At the PBEsol level, ZrMoGe4 [Cmmm] (in the unit cell of WMoGe4) shows a bulk resistivity at room temperature of 15.5 μΩ cm. According to r²SCAN, Co4In3Ge [Pmmm] has a ρ_calc of 9.487 g/cm³, an average distance from each atom to its closest neighbor of 2.555 Å, a lattice parameter a of 3.054 Å, a lattice parameter b of 4.325 Å, a length of lattice vector c of 8.651 Å and an average distance from In to its 14 nearest neighbors of 2.850 Å.